| formula | case | method | remark | energy relative to the polar phase [meV per 10-atom cell] |
|---|---|---|---|---|
| a CuInP2S6-type monolayer of CuInP2S6 | in a form that is antipolar, with alternate rows of cells reversed, on the polar form's lattice | r2SCAN+rVV10 | not checked against measurements | -37.4 |